Relaxed structures from a DFT study of interstitial O near the interface of SiO2 on the polar faces of 4H-SiC

They can include metastable forms and reference structures, such as a clean host or a free molecule. Learned potentials proposed many of the starting structures, and made any amorphous part.

A periodic cell (C182H16O127Si240, charge +1, net moment 1 μB), relaxed in HSE06:
565
Lattice="10.6704 11.089 0 -11.524 11.089 0 -0.8096 0.6209 25.9901" pbc="T T T"
C 4.07 4.626 0.498
C 3.64 15.717 0.511
C 3.18 7.613 0.608
C 4.516 12.722 0.645
C 2.746 18.708 0.636
C 0.978 5.294 0.733
C 6.192 6.83 0.653
C -4.937 6.856 0.714
C -2.82 9.022 0.71
C 8.28 9.021 0.699
C -3.55 12.122 0.737
C 7.543 12.129 0.743
C -6.583 12.715 0.653
C 0.554 16.38 0.727
C 1.893 2.376 0.77
C -1.077 3.046 0.805
C -1.906 6.061 0.822
C 0.181 8.278 0.8
C -5.788 9.81 0.79
C 5.315 9.809 0.764
C -8.775 10.555 0.769
C 2.323 10.555 0.752
C -0.663 11.192 0.776
C 10.429 11.197 0.776
C 1.47 13.461 0.773
C -1.496 14.127 0.797
C -4.474 14.959 0.769
C 6.611 14.972 0.797
C -2.322 17.141 0.801
C -0.237 19.372 0.811
Si 2.762 5.844 1.164
Si -7.889 13.98 1.234
Si 3.208 13.984 1.237
Si 2.333 16.936 1.175
Si 4.919 8.049 1.255
Si -6.218 8.08 1.339
Si 1.894 8.809 1.309
Si -4.059 10.317 1.277
Si 7.041 10.319 1.268
Si 4.042 11.044 1.334
Si -5.768 16.199 1.27
Si 5.314 16.213 1.302
Si -3.65 18.392 1.331
Si 1.473 19.903 1.35
Si 0.614 3.573 1.395
Si -2.354 4.313 1.404
Si -0.218 6.577 1.448
Si -3.24 7.315 1.358
Si -1.113 9.491 1.38
Si -7.059 11.037 1.367
Si -10.06 11.745 1.388
Si 1.04 11.742 1.387
Si -4.917 13.251 1.35
Si 6.175 13.256 1.362
Si 0.189 14.661 1.392
Si -2.773 15.395 1.388
Si -0.64 17.664 1.436
Si -1.537 20.582 1.379
Si -1.883 12.444 1.504
Si 9.213 12.448 1.508
C 2.76 5.841 3.128
C 4.947 8.005 3.112
C 2.332 16.928 3.128
C -3.217 7.314 3.242
C -6.217 8.069 3.223
C 1.909 8.804 3.206
C -4.06 10.304 3.195
C 7.035 10.303 3.197
C -7.06 11.032 3.246
C 4.035 11.031 3.219
C -4.92 13.225 3.235
C -7.898 13.983 3.164
C 3.2 13.982 3.168
C -5.773 16.173 3.174
C 5.305 16.196 3.204
C -3.622 18.386 3.215
C 1.482 19.892 3.237
C 0.625 3.606 3.272
C -2.357 4.352 3.277
C -0.207 6.572 3.306
C -1.093 9.514 3.264
C -10.054 11.755 3.266
C 1.047 11.752 3.276
C -1.916 12.467 3.339
C 9.177 12.471 3.342
C 6.166 13.227 3.254
C 0.201 14.692 3.27
C -2.774 15.431 3.26
C -0.634 17.651 3.289
C -1.522 20.605 3.262
Si 3.676 9.239 3.64
Si 2.347 4.122 3.822
Si 4.476 6.306 3.789
Si 1.515 7.083 3.849
Si 6.626 8.544 3.803
Si -4.504 8.567 3.839
Si -6.203 14.457 3.834
Si 4.885 14.474 3.849
Si 1.919 15.217 3.824
Si -4.069 16.666 3.842
Si 4.025 17.428 3.828
Si 0.213 1.892 3.926
Si -0.645 4.842 3.897
Si -3.657 5.591 3.86
Si -1.514 7.801 3.893
Si -7.489 9.305 3.868
Si 0.618 10.024 3.878
Si -2.374 10.745 3.901
Si 8.728 10.744 3.901
Si -5.351 11.508 3.862
Si 5.732 11.5 3.861
Si -8.338 12.265 3.857
Si 2.759 12.269 3.855
Si -0.217 12.985 3.925
Si -3.221 13.712 3.889
Si 7.873 13.714 3.895
Si -1.07 15.928 3.891
Si 1.079 18.159 3.852
Si -1.925 18.882 3.881
Si 0.194 21.113 3.881
C 3.946 8.976 5.409
C 2.343 4.137 5.734
C 4.497 6.252 5.702
C 6.68 8.525 5.711
C -4.51 8.562 5.739
C -6.203 14.435 5.736
C 1.906 15.245 5.736
C -4.064 16.666 5.737
C 4.03 17.434 5.732
C 1.075 18.171 5.747
C 0.196 1.901 5.799
C -0.647 4.858 5.776
C -3.655 5.594 5.751
C 1.53 7.133 5.763
C -1.518 7.81 5.777
C -7.493 9.306 5.762
C 0.542 10.063 5.784
C -2.404 10.763 5.782
C 8.711 10.754 5.781
C -5.363 11.496 5.754
C 5.684 11.469 5.771
C -8.346 12.265 5.759
C 2.72 12.342 5.769
C -0.244 13.003 5.799
C -3.23 13.716 5.77
C 7.861 13.713 5.776
C 4.882 14.475 5.751
C -1.077 15.941 5.77
C -1.906 18.889 5.764
C 0.191 21.124 5.775
O 3.132 9.767 6.2
Si 0.643 3.63 6.385
Si -2.372 4.362 6.378
Si 2.787 5.848 6.384
Si -0.222 6.587 6.383
Si -3.24 7.325 6.369
Si 5.055 7.899 6.356
Si -6.216 8.07 6.374
Si -9.192 8.805 6.39
Si -1.149 9.543 6.411
Si -4.101 10.275 6.401
Si 7.01 10.253 6.398
Si -7.067 11.028 6.391
Si -10.046 11.761 6.405
Si 1.018 11.794 6.418
Si -1.959 12.487 6.39
Si 9.15 12.481 6.39
Si -4.937 13.207 6.377
Si 6.15 13.232 6.39
Si -7.91 13.981 6.384
Si 3.17 14.046 6.399
Si 0.21 14.731 6.386
Si -2.786 15.439 6.371
Si -5.763 16.141 6.353
Si 5.304 16.207 6.367
Si 2.337 16.953 6.388
Si -0.624 17.666 6.371
Si -3.6 18.387 6.355
Si -1.513 20.619 6.397
Si 1.675 8.835 6.526
Si 3.991 11.265 6.53
C -5.374 5.118 8.249
C -3.24 7.336 8.243
C 4.878 8.074 8.232
C -2.791 15.446 8.248
C -5.794 16.197 8.236
C -0.637 17.674 8.246
C -3.658 18.419 8.23
C 0.644 3.634 8.259
C -2.368 4.36 8.252
C 2.76 5.848 8.275
C -0.217 6.588 8.255
C -6.215 8.07 8.268
C -9.194 8.804 8.279
C 1.86 8.807 8.348
C -1.105 9.54 8.295
C -4.093 10.283 8.291
C 7.008 10.28 8.283
C -7.068 11.026 8.286
C -10.049 11.765 8.292
C 1.041 11.772 8.304
C -1.954 12.483 8.261
C 9.146 12.483 8.258
C -4.945 13.215 8.259
C 6.148 13.222 8.269
C -7.912 13.979 8.281
C 3.182 13.995 8.299
C 0.216 14.725 8.262
C 2.33 16.942 8.284
C -1.516 20.627 8.279
C 4.024 11.072 8.357
Si -1.943 6.116 8.832
Si -4.529 14.944 8.837
Si 6.564 14.957 8.843
Si -2.357 17.202 8.826
Si -1.058 3.108 8.852
Si 1.051 5.349 8.915
Si -4.939 6.838 8.895
Si -7.913 7.576 8.921
Si 3.18 7.566 8.914
Si -2.818 9.05 8.916
Si -5.797 9.789 8.927
Si 5.309 9.795 8.92
Si -8.77 10.529 8.917
Si -11.764 11.269 8.909
Si -0.68 11.273 8.922
Si -3.656 12.009 8.922
Si 7.446 12.011 8.921
Si -6.644 12.744 8.941
Si -9.615 13.494 8.926
Si 1.478 13.507 8.939
Si -1.485 14.198 8.854
Si -7.488 15.697 8.916
Si 3.603 15.716 8.931
Si 0.625 16.443 8.917
Si -5.355 17.917 8.885
Si -0.23 19.394 8.902
Si -3.227 20.134 8.902
Si 0.154 8.298 8.953
Si 2.307 10.549 8.963
Si 4.458 12.787 8.995
C -1.048 3.097 10.709
C -1.94 6.124 10.677
C -1.473 14.185 10.711
C -4.543 14.939 10.683
C 6.553 14.942 10.69
C -2.364 17.212 10.67
C 1.048 5.349 10.82
C -4.936 6.836 10.788
C -7.909 7.575 10.823
C 3.189 7.576 10.815
C 0.176 8.297 10.821
C -2.811 9.05 10.805
C -5.794 9.789 10.827
C 5.301 9.789 10.82
C -8.774 10.53 10.802
C 2.317 10.535 10.829
C -11.77 11.278 10.797
C -0.675 11.279 10.809
C -3.65 12.016 10.828
C 7.445 12.016 10.826
C -9.619 13.504 10.827
C 1.478 13.506 10.84
C -7.489 15.703 10.818
C 3.607 15.708 10.832
C 0.622 16.437 10.822
C -5.364 17.925 10.775
C -0.237 19.388 10.789
C -3.233 20.138 10.792
C -6.648 12.744 10.866
C 4.45 12.758 10.899
Si -2.368 4.357 11.098
Si -2.795 15.447 11.093
Si -5.329 5.1 11.396
Si -0.267 6.559 11.413
Si -3.222 7.303 11.396
Si -9.205 8.806 11.42
Si 1.888 8.803 11.432
Si -1.099 9.55 11.414
Si -4.086 10.286 11.447
Si 7.016 10.284 11.439
Si -10.056 11.769 11.407
Si 1.034 11.776 11.426
Si -5.756 16.185 11.385
Si -0.688 17.655 11.399
Si -3.645 18.392 11.384
Si -1.514 20.636 11.394
Si -1.513 1.429 11.457
Si 0.6 3.625 11.459
Si 2.761 5.848 11.453
Si -6.202 8.067 11.469
Si 4.896 8.065 11.464
Si -7.081 11.004 11.482
Si 4.018 11.007 11.495
Si -1.945 12.521 11.463
Si -4.924 13.258 11.453
Si 6.181 13.263 11.468
Si -7.927 13.995 11.5
Si 3.167 14.006 11.522
Si 0.17 14.719 11.466
Si 2.332 16.942 11.461
C -2.361 4.34 12.819
C -2.789 15.431 12.815
C -5.283 5.086 13.272
C -0.291 6.532 13.307
C -3.201 7.271 13.286
C -9.225 8.801 13.291
C 1.872 8.799 13.299
C -1.089 9.564 13.276
C -4.084 10.285 13.331
C 7.014 10.284 13.323
C -10.053 11.771 13.261
C 1.042 11.774 13.276
C -5.711 16.175 13.261
C -0.718 17.625 13.295
C -3.629 18.361 13.275
C -1.513 20.651 13.26
C -1.519 1.455 13.428
C 0.559 3.629 13.406
C 2.78 5.864 13.353
C -6.183 8.06 13.406
C 4.914 8.059 13.399
C -7.084 10.985 13.402
C 4.016 10.985 13.409
C -1.948 12.547 13.436
C -4.909 13.272 13.38
C 6.193 13.272 13.391
C 0.13 14.721 13.414
C 2.352 16.954 13.362
C -7.947 14.016 13.458
C 3.149 14.019 13.474
Si -3.462 5.439 13.796
Si -1.338 15.888 13.846
Si -3.892 16.53 13.787
Si -1.934 18.907 13.841
Si -2.743 2.885 13.88
Si -0.908 4.793 13.85
Si -6.547 6.304 13.925
Si 4.551 6.302 13.918
Si 1.417 7.073 13.9
Si -1.508 7.817 13.854
Si -10.485 10.051 13.881
Si 0.611 10.051 13.893
Si -2.377 10.781 13.938
Si 8.725 10.777 13.927
Si -3.176 13.977 13.876
Si 0.987 18.167 13.897
Si 0.221 1.876 13.991
Si 2.241 4.201 14.039
Si -4.439 8.531 13.963
Si 6.66 8.529 13.956
Si -7.548 9.22 14.034
Si 3.551 9.218 14.038
Si -5.362 11.524 13.968
Si 5.74 11.522 13.972
Si -8.369 12.241 13.96
Si 2.728 12.242 13.971
Si -0.21 12.969 14.003
Si -6.181 14.509 13.957
Si 4.919 14.511 13.969
Si 1.811 15.294 14.05
C -2.379 4.408 15.136
C -2.814 15.504 15.131
H 1.262 7.142 15.347
H 0.824 18.24 15.343
O 4.79 6.166 15.543
O -1.566 7.947 15.481
O -10.435 10.22 15.524
O 0.665 10.218 15.534
O -1.993 19.035 15.469
O 0.423 1.663 15.648
O -6.307 6.168 15.551
O -4.111 8.564 15.591
O 6.986 8.563 15.583
O -7.78 8.943 15.648
O -2.372 10.517 15.566
O 8.728 10.513 15.554
O -5.468 11.539 15.581
O 5.634 11.532 15.585
O -8.579 12.122 15.588
O 2.52 12.119 15.598
O -6.016 14.726 15.584
O 5.084 14.727 15.596
O 1.984 4.494 15.65
O 3.323 8.939 15.651
O -0.004 12.751 15.659
O 1.55 15.583 15.661
Si -2.618 9.006 16.131
Si -3.043 20.093 16.122
H -2.396 4.449 16.221
Si -10.002 11.637 16.217
Si 1.096 11.636 16.226
H -2.833 15.546 16.215
Si -6.346 16.008 16.515
Si 4.751 16.011 16.523
H -0.704 1.776 17.084
Si 2.391 5.139 17.09
O 2.436 6.754 17.085
Si 3.071 8.248 17.113
Si -8.03 8.252 17.111
Si -5.311 11.841 17.147
Si 5.788 11.84 17.149
H -1.131 12.864 17.094
Si 1.962 16.233 17.097
O 2.005 17.847 17.084
O -4.08 12.866 17.325
O 7.019 12.865 17.323
O -7.654 15.663 17.394
O 3.441 15.667 17.4
O -5.263 16.372 17.649
O -4.838 5.285 17.658
O -2.355 8.948 17.696
O -6.644 12.552 17.743
O 4.455 12.553 17.744
O -2.781 20.035 17.688
O -6.574 8.193 17.792
O 4.527 8.19 17.794
O -9.882 11.497 17.815
O 1.216 11.496 17.824
O -1.084 1.555 17.942
O -5.037 10.408 17.859
O 6.061 10.407 17.864
O -1.514 12.639 17.951
O -9.025 9.104 18.059
O 2.075 9.101 18.061
O 1.497 4.59 18.319
O 1.073 15.687 18.331
Si -2.925 13.25 18.386
Si 8.176 13.25 18.382
O -2.393 3.783 18.508
O -2.818 14.871 18.506
Si -5.531 9.074 18.639
Si 5.569 9.072 18.641
O -2.161 6.482 18.712
O -2.585 17.57 18.705
Si -2.721 7.988 18.939
Si -9.626 10.326 18.935
Si 1.47 10.319 18.939
Si -3.142 19.077 18.933
O -4.331 8.073 19.043
O -4.752 19.164 19.044
Si -6.981 13.31 19.139
Si 4.116 13.309 19.14
Si -5.656 16.131 19.244
Si -5.231 5.041 19.252
O -8.543 13.696 19.265
O 2.555 13.697 19.268
O -6.055 14.58 19.407
O 5.044 14.577 19.412
Si -2.413 5.074 19.486
Si -2.838 16.164 19.482
Si 1.877 3.711 19.64
Si 1.454 14.803 19.649
H -6.28 5.938 19.726
O 0.061 10.014 19.653
H -6.705 17.03 19.716
O -0.362 21.111 19.654
O 7.748 12.549 19.777
O -3.356 12.554 19.782
O -6.243 9.564 19.987
O 4.853 9.559 19.989
O -3.887 5.229 20.135
O -4.313 16.32 20.128
O 0.522 3.009 20.18
O -8.592 10.666 20.156
O 2.502 10.658 20.161
O 0.099 14.101 20.187
O -2.063 8.597 20.266
O -6.573 12.261 20.286
O 4.522 12.255 20.285
O -2.478 19.682 20.259
O -1.321 4.85 20.647
O -1.747 15.943 20.644
Si -7.045 10.773 20.668
Si 4.05 10.768 20.668
Si -1.014 9.689 20.813
Si -1.434 20.776 20.813
O 2.432 4.655 20.864
O 2.013 15.742 20.875
Si -0.518 3.596 21.286
O -1.85 10.98 21.31
O 9.247 10.974 21.311
Si -2.85 12.256 21.279
Si 8.25 12.251 21.275
Si -0.944 14.692 21.289
O -1.555 2.457 21.735
O -1.982 13.552 21.736
O 1.049 6.691 21.751
O 0.642 17.789 21.76
O -0.245 9.01 22.068
O -0.665 20.099 22.069
Si 1.652 5.241 22.163
O -6.58 10.686 22.218
O 4.516 10.683 22.218
O -4.17 12.025 22.209
O 6.926 12.023 22.201
Si 1.233 16.334 22.172
O 0.413 4.214 22.481
O -0.013 15.312 22.484
Si 0.195 7.63 22.752
Si -0.222 18.722 22.758
Si -5.468 11.524 23.063
Si 5.629 11.525 23.056
O -1.12 6.788 23.226
O -1.535 17.869 23.216
O 2.534 5.493 23.499
O 2.11 16.585 23.511
O 4.81 12.657 23.84
O -6.288 12.65 23.852
O 1.156 7.916 24.029
O 0.724 19.008 24.048
O -2.263 4.461 24.134
O -2.678 15.539 24.123
O -7.409 14.777 24.23
O 3.696 14.788 24.23
O -1.333 2.033 24.34
O -6.014 5.989 24.329
O -7.158 8.178 24.288
O -4.414 8.238 24.305
O 3.953 8.177 24.265
O 2.394 10.112 24.338
O -4.927 10.641 24.292
O 6.171 10.647 24.29
O 0.006 11.236 24.341
O -1.748 13.113 24.335
O -6.442 17.065 24.278
O -4.827 19.333 24.262
O -8.709 10.112 24.352
O -2.38 10.369 24.359
O -11.092 11.246 24.351
O -8.892 12.665 24.381
O 2.21 12.668 24.372
O -2.805 21.467 24.351
Si -1.499 5.874 24.493
Si -1.915 16.953 24.481
Si -7.84 16.255 24.592
Si 3.257 16.261 24.61
Si 2.453 8.553 24.747
Si 3.662 13.293 24.748
Si -5.775 7.51 24.836
Si 5.344 7.494 24.785
Si -8.653 8.558 24.775
Si -3.779 9.668 24.844
Si 7.323 9.67 24.829
Si -7.44 13.284 24.758
Si -9.593 11.317 24.917
Si 1.508 11.317 24.899
Si -1.456 11.619 24.9
Si 9.638 11.628 24.902
Si -2.294 3.12 25.07
Si -2.711 14.199 25.063
O -0.092 5.662 25.314
O -0.511 16.741 25.308
O -2.53 6.762 25.383
O -4.056 13.213 25.353
O 7.026 13.231 25.362
O -2.953 17.841 25.362
H 0.998 3.006 25.666
H -0.669 8.844 25.697
H -6.628 10.442 25.687
H 4.488 10.468 25.661
H 0.576 14.088 25.669
H -5.248 15.561 25.665
H 5.831 15.577 25.693
H -1.065 19.95 25.707
